Calculated properties

Formula, Symmetry, Case, Method, Remark, Substitution energy [eV]
Ta2O5, Cmmm, "Ag substituting for Ta, 1 in 8", r2SCAN, -, 14.5
BeO, P42/mnm, "Se substituting for Be, 1 in 16", HSE06, -, 10.7
Ca₂CuO₃, #71, "P_Cu, substitution level 1/5", LDA, doubtful: it includes the strain energy of another functional's geometry, -1.6
RhTe₆I₃, #167, "Ru_Rh, substitution level 1/4", vdW-DF-C09, doubtful: it includes the strain energy of another functional's geometry, 1.2
Ga₆AlP₆As, #160, "Hg_Ga (site 3 of 6), substitution level 1/18", HSE06, doubtful: it includes the strain energy of another functional's geometry, 2.2
ordered Sn₀.₄Ge₀.₂Si₀.₄, #1, "P_Sn (site 2 of 4), substitution level 1/12", r²SCAN+SOC, doubtful: it includes the strain energy of another functional's geometry, 0.4
Mg₅P₈, #12, "Sc_Mg (site 3 of 3), substitution level 1/10", LAK, doubtful: it includes the strain energy of another functional's geometry, -0.9
K₂SrBe₂F₈, #166, "Ga_Be, substitution level 1/8", PBEsol, -, 5.0
scheelite HfGeO₄, -, "Cu_Ge, substitution level 1/4", PBEsol, -, 6.2
Nb₂TiVO₈, #44, "S_O (site 1 of 4), substitution level 1/24", PBEsol, -, 4.0
ordered Sc₀.₅In₀.₅N, #160, "O_N (site 2 of 8), substitution level 1/24", LDA, doubtful: it includes the strain energy of another functional's geometry, -2.6
ordered HgGe₀.₅Si₀.₅P₂, #82, "C_P, substitution level 1/20", HSE06, -, 3.1
HfZr2TaSe8, P2/m, "S substituting for Se (site 3 of 4), 1 in 16", LDA, doubtful: it includes the strain energy of another functional's geometry, -0.5
Mg₃CdZn₂Te₆, #1, "Sb_Te (site 5 of 6), substitution level 1/24", optPBE-vdW, doubtful: it includes the strain energy of another functional's geometry, 2.0
pyrite-type PtN₂, -, "Cr_Pt, substitution level 1/8", LDA, doubtful: it includes the strain energy of another functional's geometry, 0.0
SrRuO3, C2221, "Pb substituting for Sr (10-fold site), 1 in 8", HSE06, "doubtful: the cells may differ in a second way, such as a distortion that only some of them made, so their differences needn't come from the stated change", 4.4
Ta₂TiSi₂C₅, #156, "B_C (next to 4 Si), substitution level 1/15", rev-vdW-DF2, doubtful: it includes the strain energy of another functional's geometry, 0.6
D019 Ti₃In, #194, "Pb_In, substitution level 1/6", r²SCAN+SOC, -, 0.2
In₂Ga₄As₃Sb₃, #157, "Pb_In, substitution level 1/6", PBEsol, doubtful, 1.0
Ta₂GaC MAX phase, -, "Cr_Ta, substitution level 1/16", r²SCAN+rVV10, -, 1.5
half-Heusler ZrNiGe, #216, "Sb_Ge, substitution level 1/8", HSE06, doubtful: it includes the strain energy of another functional's geometry, 0.2
MgCu₂SiS₃Se, #8, "O_S (site 1 of 2), substitution level 1/15", HSE06, -, -1.8
ordered Cd₀.₅Zn₀.₅SiP₂, #82, "Au_Cd, substitution level 1/5", HSE06, -, 1.1
BaCu2O2, I41/amd, "Hf substituting for Cu, 1 in 12", SevenNet-l3i5 (machine-learned potential), -, -1.0
BaH2O7Cl2, C2/c, "Br substituting for Cl, 1 in 4", PBEsol, -, 0.4
ordered Sc₀.₈₇₅Ga₀.₁₂₅N, #12, "O_N (site 2 of 4), substitution level 1/24", HSE06, doubtful: it includes the strain energy of another functional's geometry, -3.0
CsPH, P1, "K substituting for Cs (10-fold site), 1 in 12", PBEsol, -, 0.2
α-GeTe, #160, "Na_Ge, substitution level 1/16", PBEsol, doubtful, -0.9
2H-TaSe2, P63/mmc, "Ge substituting for Ta, 1 in 8", r²SCAN+D3(BJ), -, 3.7
L10 AuCu, P4/mmm, "Y substituting for Au, 1 in 16", r2SCAN, -, -0.9
Zr₃GeO₈, #121, "Ir_Ge, substitution level 1/4", r²SCAN+D3(BJ), -, 5.5
ZrNi₅Si, #123, "Fe_Ni (12-fold site), substitution level 1/20", MACE-MPA-0 (machine-learned potential), -, 0.8